Crystal & Space group & Case & Method & Remark & Result \\
\hline
zinc-blende CdSe & #216 & neutral Se vacancy (V$_{Se}$), supercell of 32 atoms, under selenium-rich conditions & PET-OMAD-S+D3(BJ) (machine-learned potential) & - & defect formation energy 2.67 eV \\
MoIrCuAl$_{6}$ intermetallic & #8 & Li substitutional on Cu (Li$_{Cu}$), 1 in every 4 substituted & PBEsol & doubtful: it includes the strain energy of another functional's geometry & ΔE$_{sub}$ 1.16 eV \\
AgLiS & F-43m & - & PET-OMAD-S (machine-learned potential) & - & longitudinal sound speed in the polycrystalline material 4.073 km s⁻¹; transverse elastic wave velocity in the polycrystal 1.939 km s⁻¹; elastic Debye temperature θ$_{D}$ 252.4 K \\
tetragonal FeTe & - & nanosheet, 1L & LDA & doubtful & DOS within ~0.2 eV of E$_{F}$ 0.677 states/eV per atom; spin polarisation near the Fermi level -32.76 % \\
Mn2BiSbSe4I2 & Cm & - & LDA & - & magnetic moment 1.00 Bohr magnetons per atom \\
(110)-oriented zinc-blende InN surface & - & t$_{film}$ = 3.6 Å & PBE & - & E$_{vac}$ − E$_{VBM}$ 5.44 eV \\
gallium aluminum antimonide (Ga$_{4}$Al$_{3}$Sb$_{7}$) & #160 & neutral Sb-on-Ga antisite defect (Sb$_{Ga}$) (site 4 of 4), 42-atom supercell, elemental reference states & PET-OMat-S (machine-learned potential) & - & defect formation energy 1.57 eV \\
Br$_{3}$ClCr$_{2}$I$_{2}$ & - & nanosheet & HSE06 & doubtful & E$_{vac}$ − E$_{CBM}$ 4.62 eV \\
Al & - & (0001) surface slab, ~12 Å thick, outermost Al replaced by Cu & WC & - & calculated bandgap 0.00 eV \\
SnGe2SSe2 & P3m1 & - & HSE03 & doubtful: the gap is so narrow that the bands may be crossed or inverted & calculated bandgap 0.04 eV \\
(110)-oriented α-MoSi$_{2}$ surface & - & t$_{film}$ = 4.6 Å & AM05 & doubtful: it includes the strain energy of another functional's geometry & E$_{surf}$ 2.39 J m⁻² \\
GePd$_{6}$Si$_{2}$ & #174 & - & MACE-MPA-0 (machine-learned potential) & - & atomic volume 14.8 Å3/atom \\
AgCu3O2 & - & (0001) film, about 12 Å thick (on the ordered crystal's own axes), with S for the outermost O & PBE & - & E$_{vac}$ − E$_{CBM}$ 4.31 eV \\
(0001)-oriented hexagonal close-packed Zn surface & - & t$_{film}$ = 16.2 Å & revPBE & - & DOS within ~0.2 eV of E$_{F}$ 0.202 states/eV per atom \\
chalcopyrite MgP$_{2}$Si & - & In substitutional on Si (In$_{Si}$), dopant: In, 25% & PBE & doubtful & total magnetic moment per cell 0.368 Bohr magnetons; largest on-site spin moment 0.042 Bohr magnetons \\
indium gallium aluminum nitride (InGa$_{4}$AlN$_{6}$) & #143 & - & PET-OMAD-S (machine-learned potential) & - & longitudinal sound speed in the polycrystalline material 7.060 km s⁻¹; transverse elastic wave velocity in the polycrystal 3.933 km s⁻¹; elastic Debye temperature θ$_{D}$ 572.3 K \\